DFT results

first transition state for Ti–O bond cleavage in Ti(OH)3-OTi(OH)3 (TiO2 cluster model) by H3PO4 in water, 4 further explicit waters, etchant at 1 mol/L, a path on which the metal first binds the new group; at this point: Ti-O forms
functional: ωB97M-V/SMD//B3LYP-D4
WBI(Ti–O_leaving): 0.67
intrinsic atomic orbital partial charge on the central titanium atom: 1.49 e
IAO charge on the leaving O: -0.70 e
Wiberg bond index (WBI) for the incipient Ti–O bond: 0.17

copper (Cu) (Fm-3m), B atom adsorption on the (111) surface, non-reconstructed A-stepped (557) surface (close-packed ledges, square microfacets, terraces 12.4 Å across), 7.6 Å of ledge per B, central terrace site with CN = 4 to terrace Cu
functional: PBEsol
vertical distance above the unrelaxed terrace plane: 1.03 Å
minimum B-Cu distance: 1.86 Å

α-cristobalite SiO2(101) with 4.9 single Si-OH groups per nm², reaction O-Cu(acac)* + H2 → O-CuH* + Hacac (co-reactant's ligand exchange; following O-H* + Cu(acac)2 → O-Cu(acac)* + Hacac; the grafted Cu is bonded to one O of the surface), 1.63 nm² surface cell
functional: r²SCAN+rVV10
q_Bader of the reacting Cu atom at the TS: 1.16 e

clean (001) face of HfO2 in the monoclinic phase, Si atom (bonded to 4 F, and to O of the surface) of intact adsorbed SiF4, adsorbate coverage of 0.95 per nm²
functional: r²SCAN ΔSCF on r²SCAN+rVV10 geometries
remark: its lab check passed, but had no case like this; the surface is metastable, as it has a lower form; at best metastable, as a reacted form is lower; a bond of the surface opens
binding energy E_b of the silicon 2p3/2 level with respect to the vacuum level of the surface without adsorbates (calibrated to one measured line): 110.15 eV

β-Si3N4(0001) (OH: 6.0 nm⁻², NH: 6.0 nm⁻²), etch step (*N)2(*NH)Si(OH) + H2O(g) → (*N)(*NH)Si(OH)2 + *NH (H2O breaking the Si-N back bond (to *N), with a neighbouring group of the surface as the proton's relay), 1.50 nm² surface cell
functional: r²SCAN+rVV10
remark: the surface is metastable, as it has a lower form; charges from the smooth valence density
total Bader charge Q of the gas-derived atoms in the adsorbed-product structure: -0.17 e

RuAl (Pm-3m), randomly placed Zn atoms on Ru sites, 6.1 per 100 lattice sites, or 12% of the Ru sites, atoms at rest, averaged over directions
functional: r²SCAN + Kubo-Greenwood on PBEsol geometries
ρ_0: 40.0 μΩ·cm
ratio of residual resistivity ρ_0 to defect content: 6.5 μΩ cm per % of sites

rhombohedral LaAlO3 (R-3c), vacancy of Al, net spin 1 μB at charge -2 and 0 μB at charge -3
functional: HSE06
remark: one charge is never the lowest (negative U); the carrier changes its orbital on the way; such barriers missed their lab check, and real ones can be far lower
electron capture barrier E_b (classical, CCD, initial charge state q = -2): 1.25 eV
hole capture barrier from Marcus theory (initial charge state -3): 0.02 eV

Al2O3/Al0.25Ga0.75N(0001) interface, added S atom (bonded to 1 Al at 2.24 Å and 2 Ga at 2.26 Å; 0.6 Å into the Al0.25Ga0.75N from the interface at the N face (000-1) of Al0.25Ga0.75N) at an N dangling bond (backed by two Ga and one Al) with S in place of the N (charge 0; 0.6 Å into the Al0.25Ga0.75N from the interface at the N face (000-1) of Al0.25Ga0.75N) in a stack
functional: r²SCAN ΔSCF on HSE06 geometries
remark: atoms' shifts narrowly missed their lab check; one small model of the interface; the glass has partly ordered
S 2p3/2 BE referenced to the Al0.25Ga0.75N VBM (calibrated to a single experimental peak): 160.41 eV

gas-phase transition state for the protolysis MoOCl3 + CH3CH(CH3)OH → MoO(CH3CH(CH3)O)Cl2 + HCl, on the doublet potential energy surface
functional: ωB97X-D3(BJ)
breaking molybdenum–chlorine bond distance: 2.63 Å
bond order (Mayer) of the Mo–Cl bond undergoing cleavage: 0.47
breaking hydrogen–oxygen bond distance: 1.54 Å
bond order (Mayer) of the H–O bond undergoing cleavage: 0.13
r(Mo–O) for the bond being formed: 1.93 Å
Mayer bond index for the forming Mo-O bond: 0.73

amorphous mixed oxide of indium, gallium and zinc in the atomic proportions 2:1:2, O atom (bonded to 3 In; to 3 In and 1 Zn without the defect; 3.31 Å from the defect) at interstitial H (charge -1; as H on metal; nearest metals Zn at 1.6 Å, In at 2.1 Å, In at 2.6 Å, In at 3.0 Å and In at 3.4 Å)
functional: HSE06 on r²SCAN geometries
remark: such values missed their lab check; a learned potential made the glass; usually not the lowest form at this charge
nuclear quadrupole coupling constant C_Q of ¹⁷O: 5.37 MHz

HfCp(NMe2)3 adsorbed on bare C54-TiSi2(001), adsorbed as the whole molecule, 0.64 per square nanometre
functional: rev-vdW-DF2
remark: partly dissociated, with a bond stretched by over 18%; the thin slab distorts; the surface is metastable, as it has a lower form; at best metastable, as a reacted form is lower in r2SCAN+rVV10
shortest bond from adsorbate Hf to surface Si: 2.71 Å

MgCp2 adsorbed on Ge(100)-(2×1), with one OH and one H on each dimer, and every OH on the same side of the row, adsorbed as the whole molecule, 0.78 per square nanometre
functional: r²SCAN+rVV10
remark: partly dissociated, with a bond stretched by over 18%
sum of the net atomic Bader charges over the adsorbate: 0.18 e
adsorption-induced vacuum level shift: 0.33 eV

interstitial O near the interface of HfO2/SiO2 on Si0.5Ge0.5(001) strained to Si, 0.1 Å into the amorphous SiO2 from interface 1, the upper (001) face of Si0.5Ge0.5 against SiO2, bonded to 2 Si at charge 0, bonded to 2 Si at charge -2
functional: HSE06
remark: one site in one model; shallow levels aren't counted; the defect moves or rebonds away from this site
defect charge q stable over the whole Si0.5Ge0.5 bandgap: 0.00 e

Si vacancy near the SiO2/Si(111) interface, d = 1.5 Å into Si from interface 2, 4 bonded Si neighbours
functional: TASK
remark: one site in one model; one charge is only metastable; the defect moves or rebonds away from this site; the same calculation in HSE06 missed its lab check
+2/+1 CTL with respect to the VBM of Si: -0.44 eV

ZnO(10-10) (wurtzite), fluorinated, 11.9 F per square nanometre, surface Zn atom (bonded to 3 F and O, and to O of the adsorbate; 1.3 Å below the adsorbate-free surface's top heavy atom) beside reacted hexafluoroacetylacetone (enol) (split into C5HF6O2 (on Zn) and H (on O)), adsorbate coverage of 0.75 per nm²
functional: HSE06 ΔSCF on r²SCAN+rVV10 geometries
remark: its lab check passed, but had no case like this; the surface is metastable, as it has a lower form; other products may be lower
Zn 2p3/2 chemical shift referenced to the substrate's own Zn 2p3/2 line: 0.42 eV

the aqueous equilibrium [La(HO2)2(H2O)5]⁺ ⇌ [La(HO2)2(OH)(H2O)3] + H2O + H⁺, ligand, in any protonation state: peroxide
functional: r²SCAN-D4/SMD//B3LYP-D4 with no outer waters and a literature proton hydration energy
remark: the same calculation in ωB97M-V/SMD missed its lab check; the method's mean absolute error on like measurements is 4.0 log units
acid dissociation exponent at 25 °C: 13.8

cobalt monosilicide (CoSi) (P213), O atoms randomly occupying interstitial sites, 3.1 per 100 host sites, ferromagnetic initial configuration
functional: LDA on PBEsol geometries
mean absolute value of the on-site magnetic moments m_i: 0.00 μB
max. abs. site magnetic moment: 0.10 μB

chlorine-on-oxygen substitutional defect in amorphous indium-gallium-zinc oxide (In:Ga:Zn molar ratio of 1:3:2), average over sites
functional: HISS
remark: a learned potential made the glass; not checked against measurements; a lower hop is often missed; one hop doesn't show how mobile it is
lowest Cl hopping barrier, q = +1: 1.53 eV

bixbyite indium oxide, Ti_{In}–Va_{In} center, 6-fold O-coordinated In site (mean distance 2.18 Å) and 6-fold O-coordinated In site (mean distance 2.19 Å), total magnetic moment 1 μB for q = +1 and 0 μB for q = 0
functional: DD-r²SCAN
remark: one charge is never the lowest (negative U); such values missed their lab check
E(q = +1, R_eq of q = 0) − E(q = +1, R_eq of q = +1): 1.50 eV
Huang–Rhys factor in charge state +1, starting from the geometry of charge state 0: 43
energy of the effective phonon mode at charge +1, 1D configuration coordinate for the +1/0 transition: 32 meV
E(q = 0, R_eq of q = +1) − E(q = 0, R_eq of q = 0): 1.53 eV
Huang–Rhys factor in charge state 0, starting from the geometry of charge state +1: 46
energy of the effective phonon mode at charge 0, 1D configuration coordinate for the +1/0 transition: 31 meV

reaction Al(CH3)2(Cp)* → Al(CH3)(Cp)* + CH3* on Al-terminated NiAl(100)
functional: harmonic transition-state theory on RPBE//rev-vdW-DF2
remark: an adsorbate's ring lies on the surface, and has nearly left its metal
decadic logarithm of the forward rate coefficient in s⁻¹ at 200 °C: 8.2
decadic logarithm of the forward rate coefficient in s⁻¹ at 300 °C: 9.1
decadic logarithm of the forward rate coefficient in s⁻¹ at 400 °C: 9.7
log10 of the reverse rate constant in s⁻¹ at 300 °C, per site at unit coverages: 3.8

Al3Ni2 (P-3m1), isolated [10-10] nanowire with a diameter of 0.47 nm, made, 9 atoms per unit cell, composition Al5Ni4
functional: RPBE on rescaled r²SCAN geometries
remark: not checked against measurements; partly reconstructed from the ideal cut
E − E_bulk per atom (0 K, μ of excess atoms set to that of metallic Ni): 1.222 eV atom⁻¹
0 K surface excess energy per nominal area with a metallic Ni reservoir for off-stoichiometric atoms: 1.66 J m-2

gas-phase dissociation V(OH)(OEt)3 → V(OH)(OEt)2 + OEt
functional: ωB97M-V//ωB97X-D3(BJ)
remark: not checked against measurements; a structure keeps a stray imaginary mode
bond dissociation energy D_0: 3.30 eV

a-InGaO (In:Ga = 1:2), O atom (bonded to 2 In and 2 Ga; 4.00 Å from the defect) at interstitial H (charge +1; as a hydroxyl; nearest metals Ga at 2.4 Å, Ga at 2.5 Å, In at 2.5 Å, Ga at 2.6 Å and In at 2.8 Å)
functional: r²SCAN
remark: not checked against measurements; a learned potential made the glass; without the cell's charged background, about 0.2 eV higher per unit of positive charge; with the core hole its sign may differ
initial-state O 1s core-level binding energy shift relative to the O average in the defect-free film: 0.09 eV
initial-state contribution to the O 1s binding energy shift, referenced to the same atom with no defect present: 0.13 eV

the reaction O2* → 2 O* on Rh(211) precovered with 7.5 O per nm², 1.07 nm² cell
functional: harmonic transition-state theory on r²SCAN+rVV10//rev-vdW-DF2
remark: the same calculation in rev-vdW-DF2 missed its lab check on clean surfaces' barriers; the layer rearranges into a higher form than its reference, and a lower one may exist; no saddle, as the path falls straight to the products; the slab's lower magnetic state isn't used
log10 of the reverse rate constant in s⁻¹ at 300 °C, per site at unit coverages: -0.3

structurally distorted (100)-oriented cubic TaN with a bare surface, C atom (bonded to 3 H and C; one of 2 alike) of intact adsorbed AlMe2(OiPr), adsorbate coverage of 0.65 per nm²
functional: r²SCAN ΔSCF on r²SCAN+rVV10 geometries
remark: not checked against measurements; the thin slab distorts; the surface is metastable, as it has a lower form; the slab is probably too thin, so it may be 0.4 eV off
initial-state part of the C 1s shift (relative to C bonded to 3 H and C in gaseous AlMe2(OiPr), after adding the adsorbate-free surface's work function): 0.62 eV

the reaction Ti(N(CH3)2)2Cl* → Ti(N(CH3)2)Cl* + N(CH3)2* on Si/Ti-terminated Ti5Si3(0001)
functional: rev-vdW-DF2
remark: the program warned about an electronic state
stretched Ti-N bond length in the TS geometry (bond breaking): 3.46 Å
imaginary frequency of the transition state (magnitude, rigid slab): 28 cm⁻¹
net Bader charge of the adsorbate at the transition state: -0.54 e
zero-point energy contribution to the forward activation barrier: -0.04 eV

(10-14)-oriented MnCl2 surface, reaction Mn(SCH3)2* → Mn vacancy + Mn(SCH3)2(g) at a top Mn atom (originally bonded to 5 Cl), 1.58 nm² surface cell
functional: ωB97M-V//r²SCAN+rVV10
remark: not checked against measurements
desorption energy (E_des) of the etch product: 3.79 eV

bare Al(111), ordered monolayer of the alcohol C4H10O (R-OH → RO* + ½ H2, R = butyl), 3.63 molecules per nm², 1 per cell
functional: BEEF-vdW on rev-vdW-DF2 geometries
remark: not checked against measurements; a thicker slab binds a little more weakly
monolayer formation energy per molecule from the uncoated substrate and the vapor (negative values favorable): -1.22 eV

a-InZnO (In:Zn = 1:2), In atom (with a share of the trapped electrons; neighbours O at 2.13, 2.15, 2.31 and 2.49 Å; nearest metal Zn at 2.71 Å; 1.71 Å from the defect) at an O vacancy with one H 3.9 Å away (charge -1; as H on metal; the missing O was bonded to 1 In and 3 Zn; the metals nearest to the vacant site are In at 1.7 Å, Zn at 1.8 Å, In at 2.4 Å, In at 2.5 Å and Zn at 3.2 Å)
functional: HSE06 on r²SCAN geometries
remark: such values missed their lab check, which had only other elements; a learned potential made the glass; it may ionize in a larger cell; metals trap two of the electrons, and in HSE06 such forms are almost never as stable as charge +1; includes a lasting rearrangement of the glass; the sign means little, as η is near 1
¹¹⁵In nuclear quadrupole coupling constant (C_Q): -264 MHz
quadrupole asymmetry parameter η: 0.93

diamond cubic silicon (Fd-3m), Sb_{Si}–N_{i} center, minimum-energy configuration at every charge state
functional: HSE06
E_f(strained) − E_f(unstrained) for q = +1 at E_F = E_VBM, hydrostatic ΔV/V_0 = -1.5%: 158 meV
E_f(strained) − E_f(unstrained) for q = +1 at E_F = E_VBM, hydrostatic ΔV/V_0 = +1.5%: -154 meV
strain-induced change in formation energy of the defect in charge state +1 with the Fermi level at the valence band maximum, most favourable orientation, (001) biaxial strain of -2%: 1 meV
strain-induced change in formation energy of the defect in charge state +1 with the Fermi level at the valence band maximum, most favourable orientation, (001) biaxial strain of +2%: -263 meV
change in defect formation energy at -1% strain under uniaxial stress along [110] for charge state +1, most favorable orientation, Fermi level at the VBM: -8 meV
change in defect formation energy at +1% strain under uniaxial stress along [110] for charge state +1, most favorable orientation, Fermi level at the VBM: -67 meV

N on Si's site with added H near the interface of pseudomorphic Si0.75Ge0.25 on Si(001), 0.3 Å from interface 1 on the Si0.75Ge0.25 side
functional: r²SCAN
remark: one site in one model; the passivant doesn't stay bonded at the defect; not checked against measurements
dissociation energy for release of a free H atom, defect charge q = 0 in both initial and final states: 2.63 eV
binding energy relative to an isolated H atom (positive if bound) with the Fermi level at the valence band maximum of Si0.75Ge0.25: 2.63 eV
H removal energy referenced to the free atom at E_F = (E_c + E_v)/2 of Si0.75Ge0.25 (positive if bound): 2.63 eV
H binding energy E_b (free-atom reference, positive if bound, E_F at the Si0.75Ge0.25 CBM): 2.40 eV

O vacancy near the amorphous ZrO2/amorphous Al2O3 interface, 3-coordinated site (all Al) in amorphous Al2O3, 1.9 Å away from interface 1
functional: r²SCAN
remark: one site in one model; one charge is only metastable; includes a wider rearrangement of the stack; not converged with the cell's size; a lower structure may be missing; the same calculation in HSE06 missed its lab check
ε(+2/+1) − E_VBM, a-ZrO2: 5.01 eV